DFT results

Hf3 N2 O3 (No. 63) by vdW-DF-cx → electron band mass 0.87 m0
layered perovskite Na2La2Ti3O10, at p = 2 GPa by r2SCAN+rVV10 → electron band mass 0.62 m0
As1 Ga1 In4 P4 (No. 44) by DFT-LDA → electron band mass 0.03 m0
Ba2 Hf1 O6 Pb1 (No. 123) by DFT (PBE) (remark: doubtful: the gap is so narrow that the bands may be inverted) → electron band mass 0.16 m0